Calculations on orthorhombic Ni2PdRuB2 (space group Fmm2, No. 42) with DFT (PBEsol) yield a volume of 10.0 Å³/atom.
With DFT (PBEsol), we obtain for monoclinic InSbSTe2 (space group Cm, No. 8) a volume of 27.8 Å³/atom.
With DFT (r2SCAN), we obtain for orthorhombic Zn6Ni5Mn (space group Immm, No. 71) a volume of 12.0 Å³/atom.
With HISS+SOC, we obtain for trigonal InNiAuAg (space group P3m1, No. 156) a volume of 16.9 Å³/atom.
Calculations on Be3CdHg3S7 (space group R3m) (-0.5% uniaxial strain along [0001]) with DFT (r2SCAN) yield a volume of 20.6 Å³/atom.
Calculations on cubic Rb2TeI6 with PET-OMAD-S (machine-learned potential) yield a volume of 42.0 Å³/atom.
With r²SCAN+rVV10, we obtain for tetragonal Co4TiZrSc2 (space group P4/mmm, No. 123) (+3.6% (100) biaxial strain) (remark: doubtful) a volume of 15.7 Å³/atom.
With DFT (PBEsol), we obtain for hexagonal Mg3PN3 (space group P63/mmc, No. 194) a volume of 13.0 Å³/atom.